{"compound": "TiRh2", "space_group": "Cmmm", "method": "HISS", "density of states within about 0.2 eV of the Fermi level [states/eV per atom]": 0.414}
{"compound": "MgSn4Se5", "space_group": "#166", "system": "-1% (0001) biaxial strain", "method": "r2SCAN", "density of states within about 0.2 eV of the Fermi level [states/eV per atom]": 0.035, "energy relative to the unstrained cell [meV/atom]": 1.384, "mean in-plane stress, positive in tension [GPa]": -0.845}
{"compound": "Y2LuFeO", "space_group": "P4/mmm", "system": "at 15 GPa", "method": "r2SCAN", "density of states within about 0.2 eV of the Fermi level [states/eV per atom]": 0.893, "spin polarisation near the Fermi level [%]": -7.63, "largest spin moment on one atom [μB]": 2.852}
{"compound": "Zr2S2SeTe", "space_group": "#156", "method": "r2SCAN+rVV10", "density of states within about 0.2 eV of the Fermi level [states/eV per atom]": 0.228}
{"compound": "ZnLaRu2Ge2", "space_group": "P4mm", "method": "r2SCAN+rVV10", "density of states within about 0.2 eV of the Fermi level [states/eV per atom]": 0.372}
{"compound": "TiSTe", "space_group": "#187", "system": "at a pressure of 3 GPa", "method": "r2SCAN", "density of states within about 0.2 eV of the Fermi level [states/eV per atom]": 0.667, "spin polarisation near the Fermi level [%]": 29.50, "largest spin moment on one atom [μB]": 0.166}
{"compound": "Cu2OSe", "space_group": "#122", "method": "mTASK", "density of states within about 0.2 eV of the Fermi level [states/eV per atom]": 0.862}
{"compound": "ZrRu3C", "space_group": "Pm-3m", "method": "optB86b-vdW", "density of states within about 0.2 eV of the Fermi level [states/eV per atom]": 0.305}
{"compound": "Ir2ZnGe", "space_group": "#225", "method": "HSE06", "density of states within about 0.2 eV of the Fermi level [states/eV per atom]": 0.184, "mean Fermi velocity [10⁵ m/s]": 5.331}
{"compound": "TiIrRuAl6", "space_group": "#99", "method": "PBEsol", "density of states within about 0.2 eV of the Fermi level [states/eV per atom]": 0.515, "shear modulus (Hill average) [GPa]": 54.65, "Young's modulus (Hill average) [GPa]": 142.2, "elastic constant C11 [GPa]": 231.6, "elastic constant C12 [GPa]": 3.22, "elastic constant C13 [GPa]": 97.50}
{"compound": "TiCuAl", "space_group": "#194", "method": "HSE06", "density of states within about 0.2 eV of the Fermi level [states/eV per atom]": 0.677}
{"compound": "Ti3Zn2Ga", "space_group": "#123", "system": "+0.75% (001) biaxial strain", "method": "HISS", "density of states within about 0.2 eV of the Fermi level [states/eV per atom]": 0.606, "energy relative to the unstrained cell [meV/atom]": 1.230, "mean in-plane stress, positive in tension [GPa]": 1.307}
{"compound": "PtAg3", "space_group": "#221", "method": "HSE06", "remark": "doubtful", "density of states within about 0.2 eV of the Fermi level [states/eV per atom]": 0.220}
{"compound": "Ta5Ru", "space_group": "P4/mmm", "method": "r2SCAN", "density of states within about 0.2 eV of the Fermi level [states/eV per atom]": 0.693, "Drude plasma energy (mean over directions) [eV]": 6.061, "Drude plasma energy (in the basal plane) [eV]": 6.815, "Drude plasma energy (along c) [eV]": 4.163, "resistivity times mean free path, ρλ (mean over directions) [10⁻¹⁶ Ω m²]": 8.489, "resistivity times mean free path, ρλ (in the basal plane) [10⁻¹⁶ Ω m²]": 6.576}
{"compound": "W4Mo3", "space_group": "#166", "method": "HSE06", "density of states within about 0.2 eV of the Fermi level [states/eV per atom]": 0.362}
{"compound": "VS2", "space_group": "R-3m", "system": "+1.6% biaxial strain in the (0001) plane", "method": "LDA (VWN)", "density of states within about 0.2 eV of the Fermi level [states/eV per atom]": 0.801, "mean Fermi velocity [10⁵ m/s]": 2.743, "largest spin moment on one atom [μB]": 0.000}